DFT results

When Co2Fe3AlO8 in R3m is calculated with PBE+U, the formation energy is -1.79 eV per atom.

When V2PO4N in Fdd2 is calculated with r2SCAN+rVV10, the formation energy is -2.19 eV per atom.

When CrGeWO6 in P42nm is calculated with PBE, the magnetic moment is 0.00 μB per atom.

When manganese metavanadate in C2/m is calculated with r2SCAN+U, the theoretical least direct gap is 1.89 eV.